Calculations on xanthiosite (Ni3(AsO4)2) in P2_1/c with r²SCAN+U yield an electron effective mass of 0.40 electron masses.

With r2SCAN, we obtain for NaCuNpSe3 in Cmcm an electron effective mass of 5.10 electron masses.

Calculations on Li2Ba2SbP in P-6m2 with r²SCAN+rVV10 yield an electron effective mass of 0.43 electron masses.

Calculations on C7H5N3O6 in P-1 with r²SCAN+rVV10 yield an electron effective mass of 4.10 electron masses.

With r2SCAN, we obtain for YbBeF4 in P2_1/c an electron effective mass of 0.55 electron masses.

With r²SCAN+U, we obtain for Ba4YCo3O12 in Cm an electron effective mass of 8.70 electron masses.

With r²SCAN+rVV10, we obtain for Ca4PbPo5 in I4/mmm an electron effective mass of 0.15 electron masses.

With r2SCAN, we obtain for Ba3ZnTiWO9 in P6_3mc an electron effective mass of 1.70 electron masses.

With r2SCAN, we obtain for Y6ZnGe2S14 in P3 an electron effective mass of 0.79 electron masses.

With r2SCAN, we obtain for Cu3MoO3F3 in R3 an electron effective mass of 1.40 electron masses.

With r²SCAN+U+rVV10, we obtain for Tl2SrCrCl6 in P-1 an electron effective mass of 3.40 electron masses.

With r2SCAN, we obtain for KRa2IO6 in Fm-3m an electron effective mass of 0.48 electron masses.

Calculations on scheelite-type NH4TcO4 with r²SCAN+rVV10 yield an electron effective mass of 3.20 electron masses.

Calculations on SnGe4Te4Se in R3m with r²SCAN+rVV10 yield an electron effective mass of 0.19 electron masses.

With r²SCAN+rVV10, we obtain for CsAgBr2 in Cmcm an electron effective mass of 0.34 electron masses.

With r²SCAN+rVV10, we obtain for C2H8Br3CuNO in P-1 an electron effective mass of 39.00 electron masses.

With r²SCAN+rVV10, we obtain for InSBr in P21/c an electron effective mass of 0.43 electron masses.

With r²SCAN+U+rVV10, we obtain for Rb2NaCrBr6 in Fm-3m an electron effective mass of 1.30 electron masses.

With r2SCAN, we obtain for Cs2Sb4O11 in C2/m an electron effective mass of 0.39 electron masses.

With r2SCAN, we obtain for SrAsO3 in P1 an electron effective mass of 1.10 electron masses.

Calculations on Lu2ZnO4 in Fd-3m with r2SCAN yield an electron effective mass of 0.34 electron masses.

With r²SCAN+rVV10, we obtain for Sm(NH2SO3)3·H2O in P-1 an electron effective mass of 2.40 electron masses.

With r²SCAN+rVV10, we obtain for Cs2TlIrI6 in Fm-3m an electron effective mass of 0.38 electron masses.

Calculations on Na3CuBr4 in I-42m with r²SCAN+rVV10 yield an electron effective mass of 0.37 electron masses.